Simulation summary

Q: What does optPBE-vdW give for In2Te (C2/m)?
A: The density of states within about 0.2 eV of the Fermi energy is 0.220 states/eV per atom.

Task: estimate the DFT (PBEsol) result for a Rb2NaHgF6(100) slab (I4/m) (thickness t = 6.1 Å).
Answer: density of states within about 0.2 eV of the Fermi energy 1.093 states/eV per atom